## Al-for-Si substitution in the near-interface region of SiO2 on polar-oriented 4H-SiC, d = 5.9 Å into 4H-SiC, interface 1: SiO2/Si-face 4H-SiC(0001)
HSE results
remark: one site in one model; this method missed its lab check
transition level above valence band of 4H-SiC (0/-1): 0.55 eV

## Si in place of C close to the boundary between the Al2O3 film and the 4H-SiC(0001) substrate, 5.8 Å inside 4H-SiC from interface 2, where its C face (000-1) meets Al2O3, site bonded to 4 Si
r²SCAN results
remark: one site in one model; one charge is only metastable; the same calculation in HSE06 missed its lab check
transition level above valence band of 4H-SiC (+2/+1): -0.30 eV